crystal & symmetry & method & average electron effective mass [m_e] \\
\hline
lithium terbium bismuth sulfide Li$_3$TbBi$_2$S$_6$ & C2/m & DFT (r2SCAN) & 0.53 \\
lead zirconate (PbZrO$_3$) & P2$_1$/c & DFT (r2SCAN) & 1.10 \\